| crystal | symmetry | case | functional | DOS within ~0.2 eV of E_F [states/eV per atom] |
|---|---|---|---|---|
| monoclinic AuCu3Sn4 | C2/m | (010) surface plane, 8.4-Å-thick slab | r2SCAN | 0.429 |